## VRuAg2 (space group P4/nmm)
PET-OMAD-S (machine-learned potential) results
remark: without LO-TO splitting
highest Γ-point phonon frequency: 315 cm-1